With r²SCAN, we obtain for Au2Sn [I4/mmm] a density of states at the Fermi energy including spin-orbit interaction of 0.29 per eV per atom.
With r²SCAN, we obtain for ScNiIr2 [P4/mmm] a density of states at the Fermi energy including spin-orbit interaction of 0.74 per eV per atom and a cohesive energy Ec including the spin-orbit interaction of 5.90 eV atom⁻¹.
Calculations on Sc2AuZn3 [Pmm2] with r²SCAN yield a density of states at the Fermi energy including spin-orbit interaction of 0.49 per eV per atom.
With r²SCAN, we obtain for Ta4V3Rh [P4/mmm] a density of states at the Fermi energy including spin-orbit interaction of 0.90 per eV per atom and a cohesive energy Ec including the spin-orbit interaction of 6.35 eV atom⁻¹.
Calculations on HfPt9Zn2 [P4/mmm] with r²SCAN yield a density of states at the Fermi energy including spin-orbit interaction of 0.74 per eV per atom and a cohesive energy Ec including the spin-orbit interaction of 5.23 eV atom⁻¹.
Calculations on HfTaN [P3m1] with r²SCAN yield a density of states at the Fermi energy including spin-orbit interaction of 0.18 per eV per atom and a cohesive energy Ec including the spin-orbit interaction of 7.32 eV atom⁻¹.
Calculations on RaTl3 [P63/mmc] with r²SCAN yield a density of states at the Fermi energy including spin-orbit interaction of 0.61 per eV per atom.
With r²SCAN, we obtain for Pd8SnTe2 [C2/m] a density of states at the Fermi energy including spin-orbit interaction of 0.36 per eV per atom.
Calculations on LaMgPt4 [F-43m] with r²SCAN yield a density of states at the Fermi energy including spin-orbit interaction of 0.56 per eV per atom and a cohesive energy Ec including the spin-orbit interaction of 5.30 eV atom⁻¹.
With r2SCAN+rVV10, we obtain for Ba6Se3I2 [C2/m] a density of states at the Fermi energy including spin-orbit interaction of 0.51 per eV per atom.
With r2SCAN+rVV10, we obtain for Pd2AuBi4 [R-3m] a density of states at the Fermi energy including spin-orbit interaction of 0.35 per eV per atom.
Calculations on Sc2PtB6 [Pbam] with r²SCAN yield a density of states at the Fermi energy including spin-orbit interaction of 0.26 per eV per atom and a cohesive energy Ec including the spin-orbit interaction of 6.26 eV atom⁻¹.
Calculations on La4PdPt2 [C2/m] with r²SCAN yield a density of states at the Fermi energy including spin-orbit interaction of 0.66 per eV per atom.
Calculations on La2IrZn3 [Cm] with r²SCAN yield a density of states at the Fermi energy including spin-orbit interaction of 0.56 per eV per atom and a cohesive energy Ec including the spin-orbit interaction of 3.59 eV atom⁻¹.
Calculations on Ti2AlSn [I-4m2] with r²SCAN yield a density of states at the Fermi energy including spin-orbit interaction of 0.61 per eV per atom.
With r²SCAN, we obtain for Ca2Pt4Sn3Bi [P-4m2] a density of states at the Fermi energy including spin-orbit interaction of 0.43 per eV per atom.
With r2SCAN+rVV10, we obtain for Er6MnBi2 [P-62m] (remark: 4f levels left out) a density of states at the Fermi energy including spin-orbit interaction of 0.39 per eV per atom.
With r²SCAN, we obtain for Hf8ON2 [C2/m] a density of states at the Fermi energy including spin-orbit interaction of 0.42 per eV per atom and a cohesive energy Ec including the spin-orbit interaction of 6.77 eV atom⁻¹.
With r²SCAN, we obtain for Mn2Rh3Sn [Cmmm] a density of states at the Fermi energy including spin-orbit interaction of 0.20 per eV per atom.
With r2SCAN+U+rVV10, we obtain for KTl2NiBr6 [P21/c] a density of states at the Fermi energy including spin-orbit interaction of 0.54 per eV per atom.
Calculations on Sc12Co5Te [Immm] with r²SCAN yield a density of states at the Fermi energy including spin-orbit interaction of 0.44 per eV per atom.
With r²SCAN, we obtain for Hf8C3P2N3 [P-3m1] a density of states at the Fermi energy including spin-orbit interaction of 0.19 per eV per atom and a cohesive energy Ec including the spin-orbit interaction of 7.19 eV atom⁻¹.
With r²SCAN, we obtain for Ti3NiIr2ZnAl2 [Amm2] a density of states at the Fermi energy including spin-orbit interaction of 0.42 per eV per atom and a cohesive energy Ec including the spin-orbit interaction of 5.20 eV atom⁻¹.
Calculations on Hf4CuInC2 [P-6m2] with r²SCAN yield a density of states at the Fermi energy including spin-orbit interaction of 0.54 per eV per atom.
Calculations on Na3Ce2ThS6 [C2/m] with r²SCAN yield a density of states at the Fermi energy including spin-orbit interaction of 0.54 per eV per atom.
With r2SCAN+rVV10, we obtain for Ag8GeTe6 [P1] a density of states at the Fermi energy including spin-orbit interaction of 0.005 per eV per atom.
With r2SCAN+U, we obtain for Tl2Co3ScF12 [C2/m] a density of states at the Fermi energy including spin-orbit interaction of 0.47 per eV per atom.
With r²SCAN, we obtain for WFe4Pd [F-43m] a density of states at the Fermi energy including spin-orbit interaction of 0.71 per eV per atom.
With r²SCAN, we obtain for TaNi6Zn5 [Cmmm] a density of states at the Fermi energy including spin-orbit interaction of 0.39 per eV per atom and a cohesive energy Ec including the spin-orbit interaction of 3.76 eV atom⁻¹.
Calculations on HfNi12Ga3 [P4/mmm] with r²SCAN yield a density of states at the Fermi energy including spin-orbit interaction of 0.55 per eV per atom.
With r²SCAN, we obtain for Hf10Si7 [P-31m] a density of states at the Fermi energy including spin-orbit interaction of 0.42 per eV per atom and a cohesive energy Ec including the spin-orbit interaction of 6.22 eV atom⁻¹.
Calculations on BiSbAs [Cm] with r2SCAN+rVV10 yield a density of states at the Fermi energy including spin-orbit interaction of 0.08 per eV per atom.